Calculated properties

| formula | system | method | remark | length of the new Si-C bond in the product [Å] | length of the new O-C bond in the product [Å] |
|---|---|---|---|---|---|
| a-SiO2 with 4.1 F atoms/nm² | etch step (*O)3SiF + CF2(g) → (*O)2SiF-CF2-*O (CF2 inserting into the Si-O back bond), at a site with one Si that starts bonded to F at 1.56, O at 1.61, O at 1.62 and O at 1.64 Å, whose 1.62 Å bond breaks, 1.45 nm² cell | r2SCAN+rVV10 | one patch of a glass that a learned potential made; one site of one small amorphous model; the surface is metastable, as it has a lower form | 1.93 | 1.38 |